## 4H-SiC (P63mc), Al on Si's site next to interstitial F, 4H polytype, charge 0, on the Si site with 4 C at 1.88 to 1.89 Å
r2SCAN meta-GGA results
remark: such values missed their lab check
initial-state C 1s core-level shift ΔE_B with respect to the perfect crystal for the atom at 2.0 Å from the defect centre: -0.96 eV
initial-state chemical shift of the C 1s binding energy with respect to the defect-free host, averaged over 2 atoms located 2.2 Å from the center of the defect: -0.77 eV
initial-state C 1s core-level shift ΔE_B with respect to the perfect crystal for the atom at 2.3 Å from the defect centre: 1.82 eV
initial-state Si 2p core-level shift ΔE_B with respect to the perfect crystal for the atom at 2.9 Å from the defect centre: -0.12 eV
initial-state chemical shift of the Si 2p binding energy with respect to the defect-free host, averaged over 2 atoms located 3.1 Å from the center of the defect: 0.04 eV
initial-state Si 2p core-level binding-energy shift relative to the perfect crystal (single atom 3.2 Å from the defect center, lower value of the 2 inequivalent sites at that distance): -0.21 eV